Simulation summary

Q: What does LAK on r²SCAN geometries give for an O atom (bonded to 2 In and 1 Ga; to 2 In, 1 Ga and 1 Zn without the defect; 3.67 Å from the defect) at an O vacancy (charge +2; the missing O was bonded to 2 Ga and 1 Zn; nearest metals Ga at 1.9 Å, Zn at 1.9 Å, Ga at 2.0 Å, Zn at 3.2 Å and Zn at 3.3 Å) in a-InGaZnO4 (cooling rate 3 K/ps) (remark: such values missed their lab check; a learned potential made the glass)?
A: The electric quadrupole coupling constant C_Q of the O-17 nucleus is 4.04 MHz.